Hf2Zr2CN (Cmmm, no. 65) | r²SCAN | formation energy from the elements: -1.07 eV atom⁻¹
WRh3 (P6_3/mmc, no. 194) | BEEF-vdW | formation energy from the elements: -0.26 eV atom⁻¹
Ca2PtPd (Fm-3m) | PBEsol | formation energy from the elements: -0.73 eV atom⁻¹
BaLaCu2Bi2 (P-3m1, no. 164) | revTPSS (remark: doubtful: it includes the strain energy of another functional's geometry) | formation energy from the elements: -0.55 eV atom⁻¹
Cs2SnCl4I2 (I4/mmm, no. 139) | PET-OMAD-S (machine-learned potential) | formation energy from the elements: -1.40 eV atom⁻¹
Rb2KI3 (P-3m1, no. 164) | r²SCAN | formation energy from the elements: -1.84 eV atom⁻¹
TiAgZnIn (P4mm, no. 99) | PBEsol | formation energy from the elements: -0.14 eV atom⁻¹
CsH2I (Pmmn) | r²SCAN | formation energy from the elements: -0.93 eV atom⁻¹
BaAg2HfSe3S (P1) | PBEsol | formation energy from the elements: -1.02 eV atom⁻¹
Ta3Ga4 (Immm, no. 71) | PET-OMAD-S (machine-learned potential) | formation energy from the elements: -0.11 eV atom⁻¹
Mo3Rh2Pt (P3m1, no. 156) | LDA | formation energy from the elements: -0.04 eV atom⁻¹
SrTi2Pt2 (I4/mmm, no. 139) | LDA | formation energy from the elements: -0.77 eV atom⁻¹